Simulation summary

Task: estimate the r2SCAN+rVV10 result for the Ta3Ni7(10-1) surface (P-1, No. 2) (spin polarization neglected).
Answer: work function 4.74 eV

Q: What does r2SCAN+rVV10 give for NaInGe2O6 (C2/c)?
A: The formation enthalpy is -1.96 eV atom⁻¹.

Task: estimate the HSE result for Sr2Sb2O7 weberite.
Answer: optical dielectric constant 3.51, lowest zone-center optical phonon frequency 57 cm⁻¹ and highest zone-centre phonon wavenumber with the longitudinal-optical (LO) correction 793 cm⁻¹

Q: What does HSE06 without spin-orbit coupling, at 300 K give for tolovkite (IrSbS) (P213) (carriers: holes)?
A: The valence-band DOS mass md* (HSE06 without SOC) is 2.44 m₀.